First-principles data

* La₂Rh₄CuBi₃ in P-4m2: DFT (r2SCAN) atomic volume 22.0 Å³ per atom
* MgZn4S3Se2 in I-4m2, on the lattice of CdZn4S3Se2: DFT (r2SCAN) electron effective mass 0.18 m₀
* Hf₂TiO₅ in Cmc2₁, at 2 GPa: DFT (r2SCAN) largest local magnetic moment (spin contribution) 1.311 μ_B
* Be8ZrTa3 in Fmmm: DFT (LDA) (remark: doubtful: it includes the strain energy of another functional's geometry) enthalpy of formation -0.15 eV/atom
* Hf₂NbGe₂ in P4/mbm: DFT-PBEsol enthalpy of formation -0.75 eV/atom
* SnGe₃Pb₆ in I-4m2, +3% biaxial strain in the (001) plane: DFT (r2SCAN) length of lattice vector a 4.734 Å, lattice parameter c 32.15 Å, crystal density 7.282 g/cm3, ⟨d_NN⟩ 2.832 Å, shortest Sn–neighbor distance in the first coordination shell 2.919 Å, maximum first-shell bond length around tin 2.919 Å
* ErZr₂Ga₄ in I4/mmm: DFT-PBEsol crystal density 7.699 g/cm3, ⟨d_NN⟩ 2.749 Å, length of lattice vector a 6.824 Å, lattice parameter c 5.823 Å, average Zr-site bond length (10 nearest neighbors) 2.879 Å
* Cs4BeAs2 in R-3m: DFT-PBEsol electron effective mass 0.29 m₀